First-principles data

Crystal; Space group; Theory; Result
SrRhGe2; Cmcm, no. 63; r2SCAN; "modulus of elasticity in shear 30 GPa; Young's modulus 80 GPa"
HfVH4; P4/mmm, no. 123; the RPA on formation and cohesion (on r²SCAN's orbitals); ΔEf^RPA -0.27 eV atom⁻¹